* BaPd2In [Pnma]: DFT-r2SCAN net spin moment 0.00 μB per atom
* C3Mn2Sc2 [C2/m]: DFT-r2SCAN net spin moment 0.00 μB per atom
* NiAuSb2 [P-3m1]: DFT-r2SCAN net spin moment 0.00 μB per atom
* FeB2 (iron diboride) [Pmmn]: DFT-r2SCAN net spin moment 0.00 μB per atom
* Na3AlTe3 [P21/c]: r2SCAN+rVV10 net spin moment 0.00 μB per atom
* Mg3PbTe16Zn12 [I-4m2]: HSEsol net spin moment 0.00 μB per atom
* NPbZr3 [Cmcm]: DFT-r2SCAN net spin moment 0.00 μB per atom
* Cu2InSSe2 [Cc]: DFT-HSE06 net spin moment 0.00 μB per atom
* As4GeSe4 [P-3m1]: r2SCAN+rVV10 net spin moment 0.00 μB per atom
* B10Ni19Y3 [C2/m]: revTPSS net spin moment 0.00 μB per atom
* AgInSeTe [I212121]: HSE06+D3 net spin moment 0.00 μB per atom
* BiSc4Se3 [Pmmm]: DFT-r2SCAN net spin moment 0.00 μB per atom
* BC3Lu3 [Cmcm]: DFT-r2SCAN net spin moment 0.00 μB per atom
* Bi5Se5S2 [C2/m]: r2SCAN+rVV10 net spin moment 0.00 μB per atom
* Au2InMg7 [I4/mmm]: DFT-r2SCAN net spin moment 0.00 μB per atom
* MgNiIn [Fddd]: DFT-r2SCAN net spin moment 0.00 μB per atom